SnSiGe2 (P3m1) by MACE-MPA-0 (machine-learned potential) -> formation energy from the elements 0.08 eV atom⁻¹